compound & space group & system & theory & result & measured \\
\hline
SOI2 & P21/m & - & HSE06+D3(BJ) & theoretical minimum direct band gap 2.070 eV & - \\
GaVO$_{4}$ & No. 63 & [100] axis strained by +1.5%, remaining dimensions unchanged & DD-RSH-CAM & theoretical minimum direct band gap 6.494 eV & - \\
MgPbZn$_{2}$Se$_{2}$S$_{2}$ & No. 8 & with the lattice vectors of MgHgZn$_{2}$Se$_{2}$S$_{2}$ & DFT-HSE06 & theoretical minimum direct band gap 2.071 eV & - \\
C7H7BrN2S & P-1 & - & DD-RSH-CAM & theoretical minimum direct band gap 6.118 eV & - \\
Ag$_{2}$InF$_{5}$ & No. 63 & - & M06 & theoretical minimum direct band gap 3.578 eV & - \\
Zn4O3S & I-42m & -0.8% uniaxial strain along [110] & optB88-vdW & theoretical minimum direct band gap 1.005 eV & - \\
Ba$_{3}$MoO$_{6}$ & No. 12 & [100]–[010] shear strain: +6.75% & DFT-HSE06 & theoretical minimum direct band gap 3.696 eV; harmonic mean of the directional hole effective masses 1.757 m_0; strain energy E$_{s}$ 2.728 meV per atom; shearing stress 0.981 GPa & - \\
Ga$_{6}$AlP$_{6}$Sb & No. 160 & - & DFT-HSE06 & theoretical minimum direct band gap 0.675 eV & - \\
chalcopyrite AgGaS$_{2}$ & - & - & GW (G₀W₀@HSE06) & theoretical minimum direct band gap 2.569 eV & band gap = 2.7 eV (chalcopyrite, 298 K) \\
PbCO$_{3}$ & No. 59 & - & DFT-HSE06 & theoretical minimum direct band gap 5.220 eV & PbCO3 (Pnma): band gap = 4.4 eV \\
Sr2ScIn3O8 & R-3m & on the lattice of Sr2In3GaO8 & evGW0@r2SCAN & theoretical minimum direct band gap 4.019 eV & - \\
CBrN & No. 107 & under 2 GPa & PBEsol+D3(BJ) & theoretical minimum direct band gap 4.827 eV & - \\
CO$_{2}$ & No. 136 & under 1 GPa & PBEsol+D3(BJ)-ATM & theoretical minimum direct band gap 7.084 eV & - \\
C$_{4}$H$_{12}$F$_{4}$O$_{2}$Se$_{2}$Sn$_{2}$ & No. 2 & [100] axis strained by +2.4%, remaining dimensions unchanged & HSE06+D3 & theoretical minimum direct band gap 5.097 eV & - \\
NaInSe$_{2}$ & No. 166 & - & DFT (LDA) & theoretical minimum direct band gap 1.143 eV & - \\
C$_{2}$N$_{2}$Te$_{3}$ & No. 62 & +3.6% biaxial strain in (100), no Poisson relaxation & rev-vdW-DF2 & theoretical minimum direct band gap 1.591 eV & - \\
InAl$_{4}$N$_{2}$P$_{3}$ & No. 160 & - & DFT-HSE06 & theoretical minimum direct band gap 0.618 eV & - \\
CuCd2AlTe4 & I-42m & - & PBE0 & theoretical minimum direct band gap 2.405 eV & - \\
ordered Ba$_{1.5}$Sr$_{0.5}$GeO$_{4}$ & No. 38 & - & mBJ & theoretical minimum direct band gap 4.268 eV & - \\
CS$_{2}$ & No. 136 & - & evGW0@r2SCAN & theoretical minimum direct band gap 5.887 eV & - \\
PdPtSe$_{2}$O$_{6}$ & No. 2 & -2% strain applied along the [001] axis & rSCAN & theoretical minimum direct band gap 1.472 eV & - \\
Tl$_{3}$AsSe$_{3}$ & No. 160 & [1-100] axis strained by +2.25%, remaining dimensions unchanged & HSE06@PBE & theoretical minimum direct band gap 1.088 eV & unstrained Tl3AsSe3 (R3m): band gap = 1.3 eV \\
ordered TlGaSe$_{0.5}$Te$_{1.5}$ & No. 42 & - & DFT-PBEsol & theoretical minimum direct band gap 0.177 eV & - \\
cubic perovskite KNbO$_{3}$ & - & [001] axis strained by +3%, remaining dimensions unchanged & DD-PBE0 & theoretical minimum direct band gap 3.285 eV; optical transition energy (median) 6.187 eV & - \\
ordered Cd$_{0.5}$Zn$_{0.5}$Se$_{0.875}$Te$_{0.125}$ & No. 25 & [001]–[100] shear strain: +4.5% & N12-SX & theoretical minimum direct band gap 1.594 eV & - \\
Mg3BN3 & P4/mmm & -2% biaxial strain in the (001) plane & DFT-HSE06 & theoretical minimum direct band gap 1.775 eV; optical transition energy (median) 9.248 eV; strain energy E$_{s}$ 8.681 meV per atom; average in-plane normal stress (+ tensile, − compressive) -6.647 GPa & - \\
Zn$_{3}$CrO$_{6}$ & No. 146 & - & DFT-HSE06 & theoretical minimum direct band gap 1.576 eV; optical transition energy (median) 4.040 eV & - \\
Li$_{2}$ZnBr$_{2}$I$_{2}$ & No. 1 & [010] axis strained by +2%, remaining dimensions unchanged & GLLB-SC & theoretical minimum direct band gap 5.611 eV & - \\
NOClF4 & I4cm & at 1 GPa & rev-vdW-DF2 & theoretical minimum direct band gap 1.932 eV & - \\
C$_{3}$H$_{9}$ClSi & No. 11 & under 4 GPa & HISS+SOC & theoretical minimum direct band gap 8.385 eV; harmonic mean of the directional hole effective masses 1.407 m_0 & - \\
NaNCO & No. 63 & with the lattice vectors of AgNCO & evGW0@r2SCAN & theoretical minimum direct band gap 8.994 eV & - \\
CuGaP2Se6 & P-31c & - & B3LYP & theoretical minimum direct band gap 1.597 eV & - \\